DFT results

Ga1 In1 O3 (R32) by PBEsol -> calculated density 6.907 g/cm^3, average distance from each atom to its closest neighbor 2.029 Å, lattice parameter a 5.280 Å, lattice constant c 13.90 Å, average nearest-neighbor distance around In (CN = 6) 2.182 Å
Cd4 Mg1 O5 (Cm) by PBEsol -> calculated density 6.013 g/cm^3, average distance from each atom to its closest neighbor 2.105 Å, lattice parameter a 11.66 Å, b-axis length 3.491 Å, lattice constant c 8.629 Å, conventional unit cell angle β 119.4 °
Al1 As1 In1 P1 (I2_12_12_1) by PBEsol -> calculated density 4.286 g/cm^3, average distance from each atom to its closest neighbor 2.444 Å, lattice parameter a 5.770 Å, b-axis length 5.775 Å, lattice constant c 11.52 Å, average nearest-neighbor distance around In (CN = 4) 2.587 Å
WAu (Pm-3m) by r2SCAN (remark: doubtful) -> calculated density 19.05 g/cm^3
Bi1 Co4 Sb3 Zr4 (P-43m) by PBEsol -> calculated density 8.800 g/cm^3, average distance from each atom to its closest neighbor 2.610 Å, lattice parameter a 6.052 Å, average nearest-neighbor distance around Bi (CN = 4) 2.653 Å, average nearest-neighbor distance around Sb (CN = 4) 2.610 Å
Li9P2N (R-3m) by PBEsol -> calculated density 1.177 g/cm^3, average distance from each atom to its closest neighbor 2.183 Å, lattice parameter a 7.134 Å, lattice constant c 13.29 Å, average nearest-neighbor distance around N (CN = 8) 2.153 Å, average nearest-neighbor distance around P (CN = 8) 2.435 Å
Ag1 Ir1 (P4/mmm) by PBEsol -> calculated density 16.27 g/cm^3, average distance from each atom to its closest neighbor 2.672 Å, average nearest-neighbor distance around Ir (CN = 12) 2.796 Å, average nearest-neighbor distance around Ag (CN = 12) 2.796 Å
Co1 Ir1 W1 (Imma) by PBEsol -> calculated density 17.93 g/cm^3, average distance from each atom to its closest neighbor 2.515 Å, lattice parameter a 4.672 Å, b-axis length 5.083 Å, lattice constant c 6.786 Å, average nearest-neighbor distance around Co (CN = 6) 2.392 Å
In3Al3Sb3PAs2 (Cm) by PBEsol -> calculated density 4.827 g/cm^3, average distance from each atom to its closest neighbor 2.565 Å, lattice parameter a 15.99 Å, b-axis length 4.259 Å, lattice constant c 10.21 Å, conventional unit cell angle β 106.0 °
ZrW3Te8 (Pm) by rVV10 -> calculated density 8.411 g/cm^3, average distance from each atom to its closest neighbor 2.809 Å, lattice parameter a 6.593 Å, b-axis length 3.599 Å, lattice constant c 13.86 Å, conventional unit cell angle β 93.44 °
Cu3 S1 Se3 V1 (R3m) by PBE -> calculated density 4.846 g/cm^3, average distance from each atom to its closest neighbor 2.300 Å, lattice parameter a 7.835 Å, lattice constant c 9.874 Å, average nearest-neighbor distance around S (CN = 4) 2.271 Å, average nearest-neighbor distance around Se (CN = 4) 2.413 Å
Hf2SnGeSi4O16 (P-4m2) by PBE -> calculated density 5.914 g/cm^3, average distance from each atom to its closest neighbor 1.716 Å, lattice parameter a 6.526 Å, lattice constant c 6.043 Å, average nearest-neighbor distance around Sn (CN = 8) 2.197 Å, average nearest-neighbor distance around Ge (CN = 8) 2.157 Å
RbKBa3Sr3 (Pm) by r2SCAN -> calculated density 2.503 g/cm^3, average distance from each atom to its closest neighbor 4.420 Å, lattice parameter a 9.062 Å, b-axis length 7.442 Å, lattice constant c 9.072 Å, conventional unit cell angle β 119.9 °
Al4 As2 Ga1 In1 P4 (C2) by r2SCAN -> calculated density 3.553 g/cm^3, average distance from each atom to its closest neighbor 2.406 Å, lattice parameter a 5.616 Å, b-axis length 16.78 Å, lattice constant c 5.616 Å, conventional unit cell angle β 90.11 °
Lu2GeSiO7 (Cm) by r2SCAN -> calculated density 6.466 g/cm^3, average distance from each atom to its closest neighbor 1.772 Å, lattice parameter a 6.828 Å, b-axis length 8.931 Å, lattice constant c 4.847 Å, conventional unit cell angle β 102.1 °
C2 Hf2 N3 Nb2 Ti1 (Imm2) by r2SCAN -> calculated density 9.811 g/cm^3, average distance from each atom to its closest neighbor 2.205 Å, lattice parameter a 3.159 Å, b-axis length 4.433 Å, lattice constant c 15.88 Å, average nearest-neighbor distance around Ti (CN = 6) 2.213 Å
Ge1 La2 Ni4 Si3 (Amm2) by PBEsol -> calculated density 6.894 g/cm^3, average distance from each atom to its closest neighbor 2.483 Å, lattice parameter a 5.819 Å, b-axis length 5.782 Å, lattice constant c 9.586 Å, average nearest-neighbor distance around Ge (CN = 5) 2.437 Å
MgCdPb2O4 (I4mm) by r2SCAN+rVV10 -> calculated density 7.288 g/cm^3, average distance from each atom to its closest neighbor 2.175 Å, lattice parameter a 5.760 Å, lattice constant c 25.34 Å, average nearest-neighbor distance around Cd (CN = 4) 2.170 Å, average nearest-neighbor distance around Mg (CN = 4) 2.036 Å
Cd4SnSiO8 (C2/m) by PBEsol -> calculated density 6.624 g/cm^3, average distance from each atom to its closest neighbor 1.975 Å, lattice parameter a 11.18 Å, b-axis length 6.269 Å, lattice constant c 6.183 Å, conventional unit cell angle β 123.1 °
As2 Ga6 P1 Sb3 (Cm) by PBEsol -> calculated density 5.339 g/cm^3, average distance from each atom to its closest neighbor 2.469 Å, lattice parameter a 21.42 Å, b-axis length 4.129 Å, lattice constant c 6.784 Å, conventional unit cell angle β 90.02 °
PdGe (P213) by PBE -> calculated density 9.193 g/cm^3, average distance from each atom to its closest neighbor 2.663 Å, lattice parameter a 5.058 Å, average nearest-neighbor distance around Ge (CN = 13) 2.907 Å
Zn2Ge2As3P (C2) by PBE -> calculated density 4.869 g/cm^3, average distance from each atom to its closest neighbor 2.415 Å, lattice parameter a 12.55 Å, b-axis length 5.696 Å, lattice constant c 5.672 Å, conventional unit cell angle β 116.6 °
N1 P3 W2 (Cm) by PBEsol -> calculated density 9.188 g/cm^3, average distance from each atom to its closest neighbor 2.033 Å, lattice parameter a 11.00 Å, b-axis length 3.199 Å, lattice constant c 5.642 Å, conventional unit cell angle β 120.2 °
Al6 Cd2 In1 Sb3 Sr3 (P31m) by PBEsol -> calculated density 4.594 g/cm^3, average distance from each atom to its closest neighbor 2.801 Å, lattice parameter a 7.644 Å, lattice constant c 8.069 Å, average nearest-neighbor distance around In (CN = 4) 2.706 Å, average nearest-neighbor distance around Cd (CN = 4) 2.653 Å